First-principles data

* orthorhombic InGaNAs (Pmc2_1), (110) face, 13.2 Å thick: PBEsol surface energy per unit area 0.66 J/m2
* hexagonal SnBr2 (tin dibromide) (P6_3/m), (10-11) face, 8.1 Å thick: HSE12s ionization energy 6.75 eV
* rhombohedral Sc8In4Al4ON15 (R3m): r2SCAN calculated largest gap near E_F 1.378 eV, calculated E_gap (HOMO-LUMO) 0.000 eV
* monoclinic MgCd2Se3 (C2/m), point defect As_Se (next to 5 Cd and 1 Mg), 1 of 18 replaced: r2SCAN a-axis lattice constant 13.22 Å, unit-cell parameter b 3.957 Å, lattice constant c 11.27 Å, doped-site bond distance d_avg, averaged over the 6 nearest neighbours 2.785 Å, atomic volume change ΔΩ/Ω_0 0.053 %
* Y4N2Te3 (C2/m), (010) surface, 8.1 Å film: PBEsol surface energy per unit area 0.90 J/m2
* wurtzite InN (P63mc), Na substituting for In, 1 in 24: rMS-RPBEl (remark: doubtful: the moment doesn't fit the electron count, so bands are partly filled on this k-mesh) total magnetic moment per cell 2.239 Bohr magnetons, maximum local spin moment 0.317 Bohr magnetons
* orthorhombic Mg2Cd2ZnS5 (Imm2), (100) face, 8.0 Å thick: HSE06 surface energy per unit area 0.48 J/m2
* cubic Cs2NaTiF6 (Fm-3m), (110) face, 12.3 Å thick: LDA ionization energy 2.24 eV
* MnPdGa2 (P4/mmm), (110) surface, 5.9 Å film: r2SCAN density of states within about 0.2 eV of the Fermi energy 0.524 states/eV per atom, DOS spin polarization near E_F -30.92 %, maximum local spin moment 3.716 Bohr magnetons
* trigonal Ti3Cu4Al2 (P-3m1): BEEF-vdW density of states within about 0.4 eV of the Fermi energy 0.593 states/eV per atom, DOS spin polarization near E_F 12.87 %, maximum local spin moment 0.610 Bohr magnetons
* YMoN3 (C2/c), Ta substituting for Mo, 1 in 8: HSE06 a-axis lattice constant 11.03 Å, unit-cell parameter b 9.486 Å, lattice constant c 6.235 Å, doped-site bond distance d_avg, averaged over the 4 nearest neighbours 1.923 Å, atomic volume change ΔΩ/Ω_0 0.981 %
* orthorhombic Cu5In (Cmmm), (100) face, 5.7 Å thick: PBEsol density of states within about 0.2 eV of the Fermi energy 0.330 states/eV per atom
* Zr6Sn2O (P4/mnc), Ti substituting for Zr (13-fold site), 1 in 24: r2SCAN a-axis lattice constant 6.131 Å, lattice constant c 9.539 Å, mean dopant–nearest-neighbour distance 2.278 Å, atomic volume change ΔΩ/Ω_0 -0.742 %
* tetragonal Sc5RhPd4 (P4/mmm), point defect V_Pd^0 (8-fold site), 40 atoms per supercell: r2SCAN avg. 1NN radial relaxation around the defect (+ outward, − inward) -0.037 Å, greatest distance moved by any host atom 0.097 Å
* trigonal Ge3Bi12SiTe20 (P31m): B1WC calculated largest gap near E_F 0.454 eV, calculated E_gap (HOMO-LUMO) 0.000 eV
* hexagonal Sc3Cu4Si2 (P-62m), (10-10) face, 16.4 Å thick: HSE06 calculated band gap 0.00 eV
* monoclinic Cd3ZnSTe2Se (Pm): HSE06 V/N 29.6 Å³ per atom
* hexagonal LiO (dilithium peroxide) (P-6m2), point defect V_Li^0 (site 2 of 2), O-rich case, periodic cell with 48 atoms: HSE06 (remark: doubtful: it includes the strain energy of another functional's geometry) formation enthalpy 1.48 eV
* hexagonal SrMgAl4 (P6/mmm), (10-10) face, 16.1 Å thick: optB88-vdW E_vac − E_F 4.29 eV
* monoclinic GeSiN2O (Cc): LDA calculated largest gap near E_F 3.862 eV, calculated E_gap (HOMO-LUMO) 3.862 eV
* tetragonal Cd4MnSe4Te (I-4), point defect Te_Se^0, 30-atom host supercell, chemical potentials taken from the elemental phases: r2SCAN+rVV10 (remark: doubtful: it includes the strain energy of another functional's geometry) formation enthalpy 0.46 eV
* rhombohedral LaYSeS (R3m), point defect Sc_Y, 1 of 7 replaced: PBEsol density of states within about 0.4 eV of the Fermi energy 0.466 states/eV per atom
* monoclinic Hf2TiSe6 (C2/m): r2SCAN+D3(BJ) V/N 24.1 Å³ per atom
* rhombohedral Mg4Ag3 (R-3), point defect V_Mg^0 (next to 7 Ag and 7 Mg), 28 atoms per supercell: r2SCAN density of states within about 0.4 eV of the Fermi energy 0.305 states/eV per atom
* hexagonal Pd3Ag (P6_3/mmc): PBEsol density of states within about 0.2 eV of the Fermi energy 1.186 states/eV per atom
* NbCo4Ni (F-43m), neutral Nb-on-Co antisite, 24-atom cell: HISS density of states within about 0.4 eV of the Fermi energy 0.316 states/eV per atom, DOS spin polarization near E_F -16.26 %, total magnetic moment per cell 22.68 Bohr magnetons, maximum local spin moment 1.958 Bohr magnetons
* trigonal TiMo2Se6 (P3m1), point defect Te_Se (site 6 of 6), 1 of 24 replaced: rVV10 substitutional energy 0.64 eV
* tetragonal Fe2NiGa (I4/mmm), (100) face, 6.9 Å thick: BEEF-vdW density of states within about 0.2 eV of the Fermi energy 0.904 states/eV per atom, DOS spin polarization near E_F -53.15 %, maximum local spin moment 2.638 Bohr magnetons
* orthorhombic La3Pt3InSn2 (Amm2): r2SCAN ΔH_f -1.16 eV atom⁻¹
* tetragonal Ti2Pd9Ge (P4/mmm), point defect Ge_Ti^0, 48-atom host supercell, chemical potentials taken from the elemental phases: r2SCAN formation enthalpy 0.94 eV
* SrTeF6 (C2/m), (100) surface, 8.9 Å film: r2SCAN ionization energy 7.76 eV
* triclinic Sr3Pd4Sn7 (P-1), point defect Au_Pd (5-fold site), 1 of 8 replaced: BEEF-vdW density of states within about 0.4 eV of the Fermi energy 0.453 states/eV per atom